Calculated properties

Na3TeF (No. 221), iodine dopant on a tellurium site (ITe), on 1 of 8 sublattice sites | hybrid DFT (HSE06) | theoretical width of the largest electronic gap close to EF: 2.832 eV | theoretical HOMO-LUMO energy gap ΔEHL: 0.000 eV
Ga4BAs5 (No. 160) | HISS | theoretical width of the largest electronic gap close to EF: 0.962 eV | theoretical HOMO-LUMO energy gap ΔEHL: 0.962 eV
ilmenite-type NbLiO3 (No. 148), vanadium dopant on a niobium site, on 1 of 8 sublattice sites | hybrid DFT (HSE06) | theoretical width of the largest electronic gap close to EF: 4.829 eV | theoretical HOMO-LUMO energy gap ΔEHL: 4.829 eV; vs lab value: undoped NbLiO3 (R3c): band gap = 3.9 eV
Al4In4As5Sb3 (No. 8) | LAK | theoretical width of the largest electronic gap close to EF: 0.719 eV | theoretical HOMO-LUMO energy gap ΔEHL: 0.719 eV